First-principles data

formula, case, method, remark, result
single Ru adatom on the Cu(100) surface whose outermost layer is one-quarter Ni, -, PBEsol, the same calculation in r2SCAN+rVV10 missed its lab check on metal adatoms; the added element's arrangement is assumed, adsorption energy from the free atom (negative if bound) -4.901 eV
out-diffusion of fluorine at the (111) face of aluminum, "2.0 × 10¹⁴ F atoms/cm², migration from the most favorable site 2.15–4.3 Å deep to the most favorable one no deeper than 2.15 Å", rev-vdW-DF2, not checked against measurements, overall barrier (without zero-point energy) 0.57 eV; zero-point correction to the barrier 0 eV; rate prefactor (300 °C) 3.1e+12 s⁻¹
solution-phase equilibrium NH₃ + [Pb(NH₃)(H₂O)₅]²⁺ ⇌ [Pb(NH₃)₂(H₂O)₂]²⁺ + 3 H₂O (solvent: water), -, DLPNO-CCSD(T)/CBS//B3LYP-D4 plus ωB97M-V/SMD solvation with no outer waters, the same calculation in ωB97M-V/SMD missed its lab check; the method's mean absolute error on like measurements is 9.5 log units, log10 of the binding constant at 25 °C 5.9
"amorphous multicomponent oxide with In, Ga and Zn cations in a mole ratio of 3:1:2", "O atom (bonded to 2 In, 1 Ga and 1 Zn at 1.90 to 2.33 Å), sample 7, generated by quenching, no defect introduced", HSE06 on r2SCAN geometries, such values missed their lab check; a learned potential made the glass, quadrupole coupling C_Q of ¹⁷O 3.00 MHz
amorphous In-Ga mixed oxide with a molar In-to-Ga ratio of 3:1, free of defects, LAK on r2SCAN geometries, such values missed their lab check; a learned potential made the glass, mean size of the quadrupole coupling C_Q of ¹⁷O (mean over 4 quenched samples) 3.32 MHz; mean size of the quadrupole coupling C_Q of ¹⁷O (lowest of 4 quenched samples) 3.18 MHz; mean size of the quadrupole coupling C_Q of ¹⁷O (highest of 4 quenched samples) 3.43 MHz; scatter (1σ) of the mean size of the quadrupole coupling C_Q of ¹⁷O (over 4 quenched samples) 0.12 MHz; mean size of the quadrupole coupling C_Q of ⁷¹Ga (mean over 4 quenched samples) 16.4 MHz; mean size of the quadrupole coupling C_Q of ⁷¹Ga (lowest of 4 quenched samples) 15.3 MHz
non-crystalline InGaZnO₄, "O atom (neighbours Ga at 1.90 Å (which has 4 O), Ga at 2.06 Å (5 O), In at 2.32 Å (5 O), In at 2.32 Å (5 O); 2.76 Å from the defect) at an O vacancy holding one H (charge +1; as H on metal; the missing O was bonded to 3 In and 1 Zn; nearest metals Zn at 1.8 Å, In at 2.1 Å, In at 2.4 Å, In at 2.5 Å and Ga at 3.6 Å)", LAK ΔSCF on r2SCAN geometries, "not checked against measurements; a learned potential made the glass; without the cell's charged background, about 0.2 eV higher per unit of positive charge", core-level O 1s binding-energy shift (relative to its element's mean in the defect-free film) 0.46 eV
Si(100)-(2×1) with H-Si-Si-H surface dimers (one H per dimer atom), "reaction Si-H* + SiH4 → Si-SiH3* + H2, in-plane cell area 1.18 nm², pressure of the gas 10 Pa", transition-state theory on ωB97M-V//r2SCAN+rVV10, r2SCAN+rVV10 missed its lab check on sticking probabilities; with estimated vibrations, log10 of the rate constant of the reaction from the adsorbed state in s⁻¹ (250 °C) -15.2
dissociation of adsorbed CH₃CH₂CH₃ into CH₃CH₂CH₂* and H* on Si-terminated t-WSi₂(112) (tetragonal), -, harmonic transition-state theory on r2SCAN+rVV10//rev-vdW-DF2, the same calculation in rev-vdW-DF2 missed its lab check on barriers, "log10 of the forward rate constant in s⁻¹ (200 °C) -0.9; log10 of the forward rate constant in s⁻¹ (300 °C) 1.2; log10 of the forward rate constant in s⁻¹ (400 °C) 2.8; log10 of the backward rate constant in s⁻¹ (300 °C, per site at unit coverages) -7.0; log10 of the reaction probability per collision from the gas (300 °C) -11.1"
"SiH4 adsorbed on zinc-blende ZnS(110), with one H2S for each top Zn, a third of them split into SH and H", "molecular adsorption, coverage 0.82 nm⁻²", r2SCAN+rVV10, "the surface is metastable, as it has a lower form", deformation energy of the surface 0.00 eV; deformation energy of the adsorbate 0.00 eV; interaction energy of the deformed adsorbate and surface -0.26 eV; nonlocal dispersion term of the adsorption energy -0.14 eV; zero-point energy change on adsorption 0.04 eV; highest harmonic wavenumber of the adsorbate 2252 cm-1
"dried amorphous SiO2, with strained, exposed Si and 1.4 free OH per nm²", "reaction MoCl5 → MoCl4* + Cl* (opening one of the surface's Si-O bonds), 1.45 nm² cell", HSE06-D3(BJ)//r2SCAN+rVV10, not checked against measurements; one patch of a glass that a learned potential made; the slab has a lower form, reaction energy (from the separated reactants to the adsorbed products) -3.44 eV
the gas-phase reaction TaF2(OH)3 → TaF(OH)3 + F, -, a collision-limit estimate on r2SCAN-D4//PBE0-D3(BJ), not checked against measurements, log10 of an upper bound on the high-pressure rate constant in s⁻¹ (200 °C) -47.2; log10 of an upper bound on the high-pressure rate constant in s⁻¹ (300 °C) -35.7; log10 of an upper bound on the high-pressure rate constant in s⁻¹ (400 °C) -27.6
reaction TiBr4* + SiH3* → TiBr3* + SiH3Br* on Si-terminated TiSi(210) (axes b < c < a), -, harmonic transition-state theory on RPBE//rev-vdW-DF2, a lower minimum lies just before the saddle, "log10 of the forward rate constant in s⁻¹ (200 °C, per site at unit coverages) 4.9; log10 of the forward rate constant in s⁻¹ (300 °C, per site at unit coverages) 6.3; log10 of the forward rate constant in s⁻¹ (400 °C, per site at unit coverages) 7.3"
SiClN(C(CH₃)(NCH₃))(CH₃)* → SiN(C(CH₃)(NCH₃))(CH₃)* + Cl* on the Si-terminated NiSi₂(111) surface, -, RPBE//rev-vdW-DF2, -, activation barrier from the adsorbed reactant 0.43 eV
Nb on W's site in free-standing monolayer 2H-WSe2, -, rev-vdW-DF2, "depends on the cell's size; a carrier spreads over the cell; a lower bound, as the guest's own compounds aren't counted; not checked against measurements", "formation energy when neutral (W-rich, with Nb from bcc Nb) -0.81 eV; formation energy when neutral (Se-rich, with Nb from bcc Nb) -2.29 eV"
gaseous PbBr, name: lead monobromide, binary-encounter-Bethe (BEB) theory on Hartree-Fock orbitals with an ωB97M-V threshold, "not checked against measurements; too low, as an outer core shell is left out", "electron-impact ionization rate coefficient (Maxwellian electrons, kT = 2 eV) 9e-16 m³/s; electron-impact ionization rate coefficient (Maxwellian electrons, kT = 3 eV) 5e-15 m³/s; electron-impact ionization rate coefficient (Maxwellian electrons, kT = 5 eV) 2.3e-14 m³/s; electron-impact ionization rate coefficient (Maxwellian electrons, kT = 10 eV) 9e-14 m³/s"
"clean NiSi(010) with adsorbed B₂H₆, face indexed in Pnma with b the shortest axis", "molecular adsorption, coverage 0.89 nm⁻²", RPBE, "the thin slab distorts; the surface is metastable, as it has a lower form; at best metastable, as a reacted form is lower in r2SCAN+rVV10; a bond of the surface opens", shortest bond from adsorbate H to surface Ni 1.63 Å